First-principles data

According to vdW-DF-cx, the point defect V_{Si}^0 (next to 4 Ge) in GeSiCSn (Pm) (supercell size: 24 atoms) has a density of states within about 0.4 eV of the Fermi energy of 0.146 states/eV per atom.
At the PBEsol level, the point defect Bi_{Sb} in GaMg6Sb (Pmm2) (1 out of 4) shows a density of states within about 0.4 eV of the Fermi energy of 0.434 states/eV per atom.